DFT results

The etch step (*Ge)GeF3 + F(g) → *Ge• + GeF4(g) (F• breaking the last Ge-Ge back bond; once the site has reacted with 2 HF) on Ge(111) with one H on each top Ge atom (1.25 nm² cell) was studied in HSE06-D3(BJ)//r2SCAN+rVV10 (remark: this method missed its lab check on barriers; its electronic state is in doubt; no saddle was found; semilocal DFT tends to lower or remove radicals' barriers), where its overall activation barrier including product desorption (maximum energy increase from any state to a subsequent one) equals 0.32 eV.
The reaction O-H* + SnCl4 → O-SnCl3* + HCl (first ligand exchange) on hydroxylated β-Ga2O3(010), with 5.8 terminal OH and 5.8 bridging OH per nm² (1.37 nm² cell) was studied in rev-vdW-DF2//r2SCAN+rVV10 (remark: r2SCAN+rVV10 missed its lab check on barriers; the path ends above the lowest product, and the step's own rise may be far lower), where its effective energy barrier including the desorption step (largest climb from any state to any later state) equals 1.24 eV.
Within RPBE//r2SCAN+rVV10, the reaction O-H* + InMe2(dmp) → O-InMe(dmp)* + CH4 (first ligand exchange; dmp = 3-dimethylaminopropyl) on α-cristobalite SiO₂(101) at a hydroxyl coverage of 4.9 nm⁻² (one OH per silanol Si) (1.63 nm² cell) (remark: r2SCAN+rVV10 missed its lab check on barriers; includes a rearrangement after desorption) is found to have an overall Ea (max. rise from any state to a later state, incl. desorption) of 0.96 eV.